r2SCAN meta-GGA run on CsCl-type TiTc, (210)-oriented surface finished: surface energy = 2.82 J/m2
r²SCAN+rVV10 run on ZnBe3Te4 [P63mc], (10-10)-oriented surface finished: surface energy = 0.49 J/m2
r²SCAN+rVV10 run on Tl2CuVTe4 [Fddd], (001) surface finished: surface energy = 0.18 J/m2
r2SCAN meta-GGA run on WMoP2N2 [Pmc21], (010)-oriented surface finished: surface energy = 2.19 J/m2
r2SCAN meta-GGA run on Ti13Sn8N7 [R-3m], (0001)-oriented surface finished: surface energy = 0.37 J/m2
r2SCAN meta-GGA run on Li2CuGa4 [P4/mmm], (104)-oriented surface finished: surface energy = 0.75 J/m2
r2SCAN meta-GGA run on ZnGeN2 [P-4m2], (210)-oriented surface finished: surface energy = 2.10 J/m2
r2SCAN meta-GGA run on TaNb2N3 [P-6m2], (10-12)-oriented surface finished: surface energy = 3.06 J/m2
r2SCAN meta-GGA run on Sc2TaN3 [P63/mmc], (10-12)-oriented surface finished: surface energy = 2.63 J/m2
r2SCAN meta-GGA run on Nd3MgAlS7 [P63], (20-21)-oriented surface finished: surface energy = 0.76 J/m2
r²SCAN+rVV10 run on Ba2Ac3O2N2H [I4/mmm], (001)-oriented surface finished: surface energy = 0.39 J/m2
r2SCAN meta-GGA run on Sc3Ti4WRu4Os4 [Fm-3m], (311)-oriented surface finished: surface energy = 3.02 J/m2
r2SCAN meta-GGA run on WGe [P213], (110) surface finished: surface energy = 1.73 J/m2
r2SCAN meta-GGA run on TiO2 [C2/m], (001)-oriented surface finished: surface energy = 0.91 J/m2; vs expt.: TiO2 (rutile, P42/mnm): mean surface energy = 2.2 J/m² (calorimetry)
r2SCAN meta-GGA run on Rh11PdIn20Ga4Te4 [Amm2], (011) surface finished: surface energy = 0.94 J/m2
r²SCAN+rVV10 run on Zn2SnGeN4 [Pc], (100)-oriented surface finished: surface energy = 1.95 J/m2
r²SCAN+rVV10 run on Al7Cr3Te14 [P3], (0001)-oriented surface finished: surface energy = 0.14 J/m2
r²SCAN+rVV10 run on CaBiO2Cl [I4mm], (100)-oriented surface finished: surface energy = 1.04 J/m2
r2SCAN meta-GGA run on RbZr2O2N [P63/mmc], (0001) surface finished: surface energy = 0.26 J/m2
r²SCAN+rVV10 run on ordered InAs0.25P0.75 [Amm2], (100)-oriented surface finished: surface energy = 0.80 J/m2
r2SCAN meta-GGA run on Mo3Te3I [R-3], (10-11)-oriented surface finished: surface energy = 0.20 J/m2
r2SCAN meta-GGA run on wurtzite GaN [P63mc], (21-30)-oriented surface finished: surface energy = 1.96 J/m2
r2SCAN meta-GGA run on Ir4Sn5 [P-4c2], (113) surface (remark: perhaps lowered by a distortion) finished: surface energy = 1.39 J/m2
r2SCAN meta-GGA run on PtCu3Be4 [Im-3m], (211)-oriented surface finished: surface energy = 1.98 J/m2
r²SCAN+rVV10 run on Sn4TeS3 [R3], (3-2-12) surface finished: surface energy = 0.33 J/m2
r2SCAN meta-GGA run on La2Ru [Pnma], (011) surface finished: surface energy = 0.79 J/m2
DFT (PBEsol) run on RbHf2N3 [P-3m1], (0001)-oriented surface (remark: may be polar) finished: surface energy = 1.90 J/m2
r2SCAN meta-GGA run on ScZr2Ni2 [R-3], (0001)-oriented surface, without spin polarization finished: surface energy = 1.59 J/m2
r2SCAN meta-GGA run on Sr2Pt6Si [R-3m], (11-20) surface finished: surface energy = 1.23 J/m2
r²SCAN+rVV10 run on KXe34F [P-6m2], (10-11)-oriented surface (remark: perhaps lowered by a distortion) finished: surface energy = 0.06 J/m2
DFT (PBEsol) run on CsCl-type RuSi [Pm-3m], (100)-oriented surface finished: surface energy = 2.21 J/m2
r2SCAN meta-GGA run on CaSi(BO3)2 [R-3], (01-18) surface finished: surface energy = 0.94 J/m2